| Crystal | Case | Functional | Remark | C 1s BE (vs. E_vac of the adsorbate-free surface, one-point calibration to experiment) [eV] |
|---|---|---|---|---|
| bare amorphous Al2O3 | C atom (in C2H6In; bonded to 3 H and In; one of 2 alike) of reacted InMe3 (split into C2H6In (on O) and CH3 (on Al)), coverage 0.90 per nm² | HSE06 ΔSCF on r2SCAN+rVV10 geometries | its lab check passed, but had no case like this; one small patch, and a learned potential made the glass; other products may be lower | 289.43 |
| amorphous SiO2 with 4.1 F per nm² | C atom (bonded to 2 H, N and C; C-N 1.46 Å, C-C 1.52 Å; one of 7 alike) of intact adsorbed Hf(NEt2)4, coverage 0.69 per nm² | r2SCAN ΔSCF on r2SCAN+rVV10 geometries | its lab check passed, but had no case like this; one small patch, and a learned potential made the glass; the surface is metastable, as it has a lower form | 291.14 |
| bare (001) surface of monoclinic HfO2 | C atom (bonded to O, and to O and Hf of the surface) of intact adsorbed CO, coverage 0.95 per nm² | PBEsol ΔSCF on r2SCAN+rVV10 geometries | its lab check passed, but had no case like this; the surface is metastable, as it has a lower form; a bond of the surface opens; less sure, as electrons probably drifted into a level that the hole pulls down | 293.12 |
| hydroxylated m-ZrO2(-111) at a bridging OH coverage of 4.5 nm⁻² | C atom (bonded to 3 H and C; C-C 1.52 Å) of intact adsorbed GaEt3, coverage 0.75 per nm² | HSE06 ΔSCF on r2SCAN+rVV10 geometries | its lab check passed, but had no case like this; a bond of the surface opens | 289.40 |
| β-Si3N4 (0001) with surface densities of 6.0 nm⁻² for NH2 and 6.0 nm⁻² for NH | C atom (in a molecule with no bond to the surface; bonded to 3 H and C; one of 3 alike) of intact adsorbed (2,4-dimethylpentadienyl)(ethylcyclopentadienyl)ruthenium, coverage 0.67 per nm² | r2SCAN ΔSCF on r2SCAN+rVV10 geometries | its lab check passed, but had no case like this | 289.77 |